{"compound": "CaRh₂Ge₂", "space_group": "P4/nmm, no. 129", "system": "neutral Ca vacancy, 30-atom supercell", "method": "DFT (r2SCAN)", "mean outward displacement of first-shell atoms from the defect site [Å]": -0.015, "maximum host-atom displacement Δr_max [Å]": 0.052}
{"compound": "PNO", "space_group": "I212121", "system": "neutral N vacancy, 48-atom cell, from the pure elements", "method": "MACE-MPA-0 (machine-learned potential)", "formation energy [eV]": 2.15}
{"compound": "ZrCuGa", "space_group": "P-6m2", "system": "neutral Cu interstitial, 36-atom cell, from the pure elements", "method": "hybrid DFT (HSE06)", "remark": "doubtful: it includes the strain energy of another functional's geometry", "formation energy [eV]": 0.83}
{"compound": "ZrWC₂", "space_group": "P3, no. 143", "system": "vanadium replacing Zr (6-fold site), 1 of 9 replaced", "method": "DFT (PBEsol)", "near-Fermi-level density of states (DOS, window half-width ≈ 0.4 eV) [states/eV per atom]": 0.426}
{"compound": "TaVMoC₂", "space_group": "R3m, no. 160", "system": "(112̄0) surface, 9.1 Å thick film", "method": "hybrid DFT (HSE06)", "near-Fermi-level density of states (DOS, window half-width ≈ 0.2 eV) [states/eV per atom]": 0.411}
{"compound": "NiGeO3", "space_group": "R-3", "system": "(0001) surface, 4.5 Å film", "method": "hybrid DFT (HSE06)", "maximum local spin moment [Bohr magnetons]": 1.663}
{"compound": "TiMo11", "space_group": "Cmmm", "method": "DFT (r2SCAN)", "calculated energy gap [eV]": 0.00}
{"compound": "LaAu₉Bi₂", "space_group": "C2/m, no. 12", "method": "DFT (r2SCAN)", "unit cell dimension a [Å]": 9.735, "b-axis lattice constant [Å]": 5.622, "length of lattice vector c [Å]": 9.899}
{"compound": "MgFe₄Sn₆", "space_group": "I4̄2m, no. 121", "method": "optB88-vdW", "remark": "doubtful: it includes the strain energy of another functional's geometry", "formation energy per atom [eV/atom]": 0.13}
{"compound": "AlB2-type BaGa₂", "system": "neutral Ba vacancy, 24-atom supercell", "method": "DFT (r2SCAN)", "near-Fermi-level density of states (DOS, window half-width ≈ 0.4 eV) [states/eV per atom]": 0.566}
{"compound": "Ti₃Au₄Al", "space_group": "I4/mmm, no. 139", "system": "(100) surface, 8.8 Å thick film", "method": "HISS", "calculated energy gap [eV]": 0.00}
{"compound": "Hf3GaN2", "space_group": "P63/mmc", "system": "Si substituting for Ga, 12.5% Si", "method": "HSE12", "near-Fermi-level density of states (DOS, window half-width ≈ 0.4 eV) [states/eV per atom]": 0.224}
{"compound": "Ag₅Ge₂O₆", "space_group": "P3̄1m, no. 162", "method": "DFT (r2SCAN)", "near-Fermi-level density of states (DOS, window half-width ≈ 0.4 eV) [states/eV per atom]": 0.133}
{"compound": "ZrAg₂", "space_group": "I4/mmm, no. 139", "system": "(100) surface, 7.0 Å thick film", "method": "DFT (PBEsol)", "E_vac − E_F [eV]": 3.86}
{"compound": "CaIn₂Ir₄Sn₄", "space_group": "I4̄2m, no. 121", "method": "DFT (PBEsol)", "near-Fermi-level density of states (DOS, window half-width ≈ 0.4 eV) [states/eV per atom]": 0.221, "G_Hill [GPa]": 70.03, "isotropic Young's modulus in the Voigt–Reuss–Hill (VRH) scheme [GPa]": 178.3, "single-crystal elastic constant C11 [GPa]": 228.3, "single-crystal elastic constant C12 [GPa]": 58.02, "single-crystal elastic constant C13 [GPa]": 91.74}
{"compound": "4Hb-TaSe2", "space_group": "P63/mmc", "system": "Fe substituting for Ta (site 2 of 2), 1 in 12", "method": "PET-OMat-S (machine-learned potential)", "remark": "doubtful: it includes the strain energy of another functional's geometry", "substitutional energy [eV]": 1.61}
{"compound": "Ga₇AlN₅As₃", "space_group": "P1, no. 1", "system": "Cd replacing Ga (site 7 of 7), 1 of 14 replaced", "method": "hybrid DFT (HSE06)", "remark": "doubtful", "substitutional energy [eV]": -0.23}
{"compound": "Cs2NaMnH6", "space_group": "P-3m1", "system": "neutral Cs interstitial, 60-atom cell", "method": "optB88-vdW", "total spin magnetic moment of the cell [Bohr magnetons]": 11, "maximum local spin moment [Bohr magnetons]": 1.898}
{"compound": "Ge₅S₂SeTe₂", "space_group": "P1, no. 1", "system": "neutral Ge-on-Se antisite, vs. pure elements, 50 atoms/cell", "method": "DFT-LDA", "remark": "doubtful: it includes the strain energy of another functional's geometry", "formation energy [eV]": 1.38}
{"compound": "CoAg₃Cu₂", "space_group": "C2/m, no. 12", "system": "(100) surface, 16.4 Å thick film", "method": "hybrid DFT (HSE06)", "net spin moment [Bohr magnetons per atom]": 0.33}
{"compound": "YZnFeO₆", "space_group": "P312, no. 149", "method": "SevenNet-l3i5 (machine-learned potential)", "V/N [Å³ per atom]": 11.9}
{"compound": "Ca6PdAu5", "space_group": "Cmmm", "method": "DFT (PBEsol)", "compression modulus [GPa]": 58}
{"compound": "HfZr₂Ag", "space_group": "P4/mmm, no. 123", "system": "(110) surface, 8.9 Å thick film", "method": "r2SCAN+D3(BJ)-ATM", "surface energy σ [J m⁻²]": 1.94}
{"compound": "Sr₂Zn₃Ga₅", "space_group": "P4̄m2, no. 115", "system": "neutral Ga vacancy (site 4 of 4), vs. pure elements, 30 atoms/cell", "method": "DFT (PBEsol)", "formation energy [eV]": 1.22}
{"compound": "Cd₃Zn₄O₇", "space_group": "R3m, no. 160", "system": "neutral Zn-on-Cd antisite (site 1 of 3), vs. pure elements, 42 atoms/cell", "method": "SevenNet-0 (machine-learned potential)", "formation energy [eV]": -1.01}
{"compound": "Fr₆Ga₈Sn", "space_group": "Cm, no. 8", "system": "middle pair", "method": "vdW-DF2", "calculated ε(lowest unoccupied) − ε(highest occupied) [eV]": 0.000}
{"compound": "Cr15Sb", "space_group": "I41/amd", "system": "far pair", "method": "DFT (PBEsol)", "remark": "doubtful: the cell, or its vacuum, may be too small for this result", "E_int of the pair (< 0 for attraction) [eV]": 0.397}
{"compound": "tetragonal perovskite SRO", "space_group": "I4/mcm, no. 140", "system": "Si replacing O (6-fold site), 1 of 24 replaced", "method": "BEEF-vdW", "near-Fermi-level density of states (DOS, window half-width ≈ 0.4 eV) [states/eV per atom]": 0.412, "spin polarisation in the vicinity of the Fermi level [%]": -37.39, "total spin magnetic moment of the cell [Bohr magnetons]": 14, "maximum local spin moment [Bohr magnetons]": 1.455}
{"compound": "Hf₂TaMoGe₂", "space_group": "Pmc2₁, no. 26", "method": "BEEF-vdW", "V/N [Å³ per atom]": 17.8}
{"compound": "Ga₂Al", "space_group": "P4/mmm, no. 123", "system": "(001) surface, 18.4 Å thick film", "method": "GAM", "surface energy σ [J m⁻²]": 0.17}
{"compound": "GaAl₂N₃", "space_group": "P31m, no. 157", "system": "(101̄0) surface, 14.1 Å thick film", "method": "SevenNet-l3i5 (machine-learned potential)", "surface energy σ [J m⁻²]": 1.94}
{"compound": "IrCo₅", "space_group": "P6̄2m, no. 189", "system": "Mn replacing Co (next to 9 Co and 3 Ir), 1 of 30 replaced", "method": "r2SCAN+rVV10", "remark": "doubtful: it includes the strain energy of another functional's geometry", "substitutional energy [eV]": 0.13}